[HSE06@PBE] cubic SnS2 (No. 227): computed E_g = 1.87 eV; vs observed: SnS2 (phase not stated): band gap 2.18 eV (bulk)
[GGA-PBEsol] orthorhombic SnAuCuPd (No. 25), -3.6% biaxial strain in the (100) plane, other dimensions held: computed E_g = 0.00 eV
[GGA-PBE] Sn2SiGeSe8, sheet: computed E_g = 0.17 eV
[r²SCANh] Y2HfGeO7 (Cm), at 7.5 GPa: computed E_g = 3.80 eV
[GGA-PBEsol] monoclinic CuNiCo (No. 8), -2% uniaxial strain along [010]: computed E_g = 0.00 eV
[r²SCAN] monoclinic Ni3IrGe2Si2 (No. 6), +4.5% biaxial strain in the (100) plane, other dimensions held: computed E_g = 0.00 eV
[PBEsol+U] monoclinic HfZrO4 (No. 13): computed E_g = 4.10 eV
[WC] tetragonal TeMoO6 (No. 99): computed E_g = 0.00 eV
[GW (G0W0 from PBE)] Ga3AlAs4 (P3m1), +1.2% uniaxial strain along [0001]: computed E_g = 1.35 eV; vs observed: Ga0.75Al0.25As (alloy, F-43m): band gap 1.81 eV (film, 300 K, direct, reflectivity)
[GGA-PBEsol] Mg5Zn3Se6Te2 (P1), P1 order with 50% unlike pairs: computed E_g = 1.49 eV
[HSE06@PBE] monoclinic SnGeSiN4 (No. 11): computed E_g = 3.29 eV
[r²SCAN+rVV10] trigonal Pb2SiGe3 (No. 156): computed E_g = 0.00 eV